Computed values

compound & symmetry & case & method & remark & result \\
\hline
Ba2Mg3AuSn4 & P-4m2 & - & DFT (r2SCAN) & - & real part of the dielectric constant at a wavelength of 633 nm 6.4; imaginary permittivity ε″ at 633 nm 15 \\
Ba2In4GaAl3 & P-4m2 & - & DFT (r2SCAN) & metallic, and in good metals electrons carry most of the heat & Pugh's ductility index (B/G) 1.90; longitudinal sound velocity v_L 3.79 km/s; transverse elastic wave velocity v_t 2.10 km/s; Debye sound velocity v_D 2.34 km/s; Debye temperature (Θ_D) 234 K; theoretical minimum κ_L 0.50 W/m-K \\
Pd6In2As & P-62m & - & DFT (r2SCAN) & - & reflectance at 450 nm 52 %; reflectance at 550 nm 62 %; reflectance at 633 nm 61 %; reflectance at 650 nm 60 % \\
Ba2ThMg2Bi4 & C2/m & - & r2SCAN+rVV10 & - & m*_DOS (electrons) 0.38 mₑ; N_c at 300 K 6e+18 cm^-3; energy of the next conduction band above the lowest one 0.74 eV; effective mass of a hole (m*_h) 0.33 mₑ; m_h* (DOS) 0.92 mₑ; N_v at 300 K 2.2e+19 cm^-3 \\
BaSrRhP & Amm2 & - & r2SCAN+rVV10 & - & ρ × λ (worst axis) 272 ×10⁻¹⁶ Ω m² \\
Sc4GeP2 & Cmcm & - & DFT (r2SCAN) & - & average volume per atom 20.4 Å³/atom \\
Y6Ir2Ge & Immm & - & DFT (r2SCAN) & - & number of 4d electrons per yttrium atom in filled states 2.0; centroid of the occupied Y 4d PDOS (E_F = 0) -1.97 eV; number of 5d electrons per iridium atom in filled states 8.1; centroid of the occupied Ir 5d PDOS (E_F = 0) -2.92 eV; number of 4s electrons per germanium atom in filled states 1.5; centroid of the occupied Ge 4s PDOS (E_F = 0) -8.55 eV \\
U3NpOs2 & Cm & 237Np Mössbauer spectrum & DFT (r2SCAN) & - & chemical isomer shift of neptunium with respect to NpAl2 -11 mm/s \\